mBEEF gives a neutral Mg_Zn center in Mg6ZnGa (C2/m) (periodic cell with 32 atoms) a density of states N(E) averaged over approximately E_F ± 0.4 eV of 0.375 states/eV per atom.
HSE06 hybrid DFT gives a Mn_Fe center in FeIr7 (I4/mmm) (1/4 substitution) (remark: doubtful: it includes the strain energy of another functional's geometry) a substitutional energy of -0.12 eV.
HLE16 gives a neutral Sn interstitial in SnZnO2 (Pm) (32-atom cell) a calculated widest gap in the density of states around E_F of 0.851 eV and a calculated electronic gap between occupied and empty levels of 0.851 eV.
vdW-DF3-opt2 predicts that a (1 1 0)-oriented surface of VRh3Ga2 (P4/mmm) (t_film = 8.0 Å) has a density of states N(E) averaged over approximately E_F ± 0.2 eV of 0.660 states/eV per atom.
HSE06 hybrid DFT predicts that a neutral F interstitial in CdCoC2O6 (R-3) (40-atom cell) (remark: doubtful) has a calculated widest gap in the density of states around E_F of 3.062 eV.
DFT-LDA predicts that a neutral N interstitial in YHf2Zr3N6 (P-1) (36-atom cell) has a density of states N(E) averaged over approximately E_F ± 0.4 eV of 0.263 states/eV per atom.
optB88-vdW gives a Sc_Ti center (site 1 of 3) in Ti5Ge (C2/m) (1/30 substitution) a density of states N(E) averaged over approximately E_F ± 0.4 eV of 1.269 states/eV per atom.
r2SCAN meta-GGA gives Hf3TiNb2CoSb2 (Amm2) a density of states N(E) averaged over approximately E_F ± 0.4 eV of 0.604 states/eV per atom, a polycrystalline shear modulus in the Voigt-Reuss-Hill approximation of 74.68 GPa, an E_Hill of 191.7 GPa, a mixing enthalpy with respect to P-62m Hf3Ti3CoSb2 and P-62m Hf3Nb3CoSb2 of -2.993 meV per atom, a Hill-averaged Poisson ratio of 0.283 and an isotropic aggregate V_P of 4.883 km/s.
TASK predicts that a (1 1 1)-oriented surface of MoO2 (Fm-3m) (t_film = 8.5 Å) has an EA of 3.95 eV.
DFT (PBEsol) predicts that La3Bi2Te (Immm) has a density of states N(E) averaged over approximately E_F ± 0.4 eV of 0.416 states/eV per atom.
EAM (force field) gives Fe2Pt3Ni (P4/mmm) a K_0 of 212 GPa.
DFT (PBEsol) gives a Co_V center in hexagonal VB2 (with 25% cobalt) a density of states N(E) averaged over approximately E_F ± 0.4 eV of 0.466 states/eV per atom.